Within LAK, MnCaS2O8 (C2/m) (at the lattice parameters of CaCoS2O8) is found to have a calculated bandgap of 3.84 eV. In3Ga2P4Sb (Cm) was studied in DFT-LDA, where its calculated bandgap equals 0.24 eV. ScTaO4 (P21/c) was studied in DD-r2SCANH, where its calculated bandgap equals 4.89 eV. ScRbGeBr6 (P312) was studied in r²SCAN, where its calculated bandgap equals 3.02 eV. Within TASK, TlLi2PO4 (I-42m) (uniaxial [100] strain of -1.5%) is found to have a calculated bandgap of 5.28 eV. Within HSE12s, AlW (P-1) (at the lattice parameters of WPt) is found to have a calculated bandgap of 0.00 eV. Mg4STe3 (Pmm2) was studied in evGW@r2SCAN, where its calculated bandgap equals 3.64 eV. Within MN15-L, Ni2Se (Cmcm) is found to have a calculated bandgap of 0.00 eV. Zn4InGaO7 (P63/mmc) (-3.6% biaxial strain in the (11-20) plane) was studied in PBE0, where its calculated bandgap equals 3.53 eV. In experiments on Zn4InGaO7 (amorphous), the optical gap is 2.85 eV (298 K, nominal target composition, film Zn content differs, Tauc plot). Within GW (G0W0 from HSE06), SiC (silicon carbide) (Imm2) is found to have a calculated bandgap of 1.50 eV. In experiments on SiC (phase not stated), the band gap is 2.99 eV (indirect). Within HSE, PdCoNbSi2 (I-4m2) is found to have a calculated bandgap of 0.00 eV. ScLiSe2 (R3m) was studied in HSE, where its calculated bandgap equals 2.21 eV. Pt3TiS6Te2 (P3m1) was studied in HSE06+D3(BJ), where its calculated bandgap equals 0.00 eV. W2RuNi (Pmm2) (+2% uniaxial strain along [001]) was studied in HSE, where its calculated bandgap equals 0.00 eV. Within DFT-LDA, ZnSnSe2 (P63mc) (at the lattice parameters of SnZnS2) is found to have a calculated bandgap of 0.00 eV. Within r2SCAN+rVV10, Ti6SeO5 (P-62m) (+1% (10-10) biaxial strain) is found to have a calculated bandgap of 0.00 eV.